Calculated properties

compound & symmetry & method & remark & heat of formation [eV per atom] \\
\hline
hexagonal VCrIr$_3$Co$_3$ & P$\bar{6}$m2 & optB88-vdW & doubtful: it includes the strain energy of another functional's geometry & -0.2 \\
monoclinic Ca$_2$SeS$_2$ & C2/m & PET-MAD-S 1.6 (machine-learned potential) & - & -1.8 \\